Simulation summary

OFR2 run on Ti6CdSn [Pmm2], on the lattice of Ti6InSn finished: density of states within about 0.2 eV of the Fermi energy = 0.919 states/eV per atom
GW (G0W0@r2SCAN) run on Mg2Be2Zn3S7 (magnesium beryllium zinc sulfide) [#8] finished: theoretical smallest direct gap = 4.553 eV
HSE06 run on HfTaGe (hafnium tantalum germanide) [#129], external pressure of 7.5 GPa finished: density of states within about 0.2 eV of the Fermi energy = 0.282 states/eV per atom
MACE-MPA-0 (machine-learned potential) run on Zr2N2Te [#164], -0.75% uniaxial deformation along [11-20] finished: strain energy per atom = 0.474 meV per atom, σ (uniaxial, tension positive) = -1.198 GPa
LDA run on EuGe2-type BaSi2, -2% uniaxial deformation along [1-100] finished: density of states within about 0.2 eV of the Fermi energy = 0.351 states/eV per atom, mean Fermi speed = 6.055 10⁵ m/s, strain energy per atom = 2.795 meV per atom, σ (uniaxial, tension positive) = -1.869 GPa
HSE06 run on ScO2 (scandium oxide) [#12], under biaxial strain of -2.4% in the (001) plane (remark: doubtful) finished: m_h* (harmonic average over directions) = 2.205 m_0
PBEsol run on UPdIn intermetallic [#189] finished: crystal density = 12.19 g cm⁻³, average nearest-neighbor distance = 2.835 Å, lattice constant a = 7.169 Å, cell length c = 4.217 Å, average In-site bond length (12 nearest neighbors) = 3.081 Å [observed: a = 7.421 Å (Fe2P type)]
HSE06 run on Sc2O3 (scandium oxide) [#167] finished: theoretical smallest direct gap = 6.215 eV [observed: Sc2O3 (bixbyite, Ia-3): band gap 6.3 eV]